Computed values

crystal & case & functional & remark & result \\
\hline
(101)-oriented α-cristobalite SiO$_2$ with 4.9 single surface silanol groups per square nanometer & etch step (*O)3SiF + H2O(g) → (*O)2SiF(OH) + *OH (H2O breaking the Si-O back bond; biaxially strained by -4%), cell area 1.50 nm² & r²SCAN+rVV10 & this method missed its lab check on barriers & activation barrier relative to the adsorbed reactants 1.80 eV; E(TS) − E(separated reactants) 1.09 eV; reverse barrier height 1.46 eV \\
(110)-oriented silicon in which every top surface atom carries one H atom & etch step (*Si)Si(OH)3 + H2O(g) + NH3(g) → *SiH + NH3(g) + Si(OH)4(g) (H2O breaking the last Si-Si back bond, with NH3 as the proton's relay; once the site has reacted with 2 H2O), cell area 1.25 nm² & rev-vdW-DF2//r²SCAN+rVV10 & r2SCAN+rVV10 missed its lab check on barriers; a higher saddle may lie on the way; the saddle covers only a later part of the step & ΔE‡ relative to the initial state of the path 0.80 eV; E(TS) − E(separated reactants) -0.94 eV \\
silicon (110) passivated with hydrogen except at the sites involved & reaction CH3* + H* → CH4(g) (recombinative desorption) at two top atoms that face each other across a trough (Si-CH3 and Ge-H), cell area 1.25 nm² & RPBE//r²SCAN+rVV10 & r2SCAN+rVV10 missed its lab check on barriers & ΔE‡ from the start of the reaction path 2.49 eV; reverse barrier from the adsorbed products 1.22 eV \\
H-covered 2×2 InN(0001) with adsorbed N adatoms & reaction Ga(CH3)3(g) + H* → Ga(CH3)2* + CH4(g) (exchange with a surface group; the molecule's C atom bonds to the surface group's H atom, and the rest of the molecule stays on the surface) at a surface N adatom, 1.30 nm² supercell & HSE06-D3(BJ)//r²SCAN+rVV10 & not checked against measurements & reaction barrier starting from an intermediate, E$_{act}$ 1.90 eV; apparent activation energy (TS relative to the separated reactants) -0.48 eV; activation energy of the reverse reaction starting from an intermediate 1.82 eV \\